Computed values

| crystal | method | vacuum-level shift ΔE<sub>vac</sub> [eV] |
|---|---|---|
| N<sub>2</sub> on the −1%-strained NaF(001) surface | PBE-D3 | -0.030 |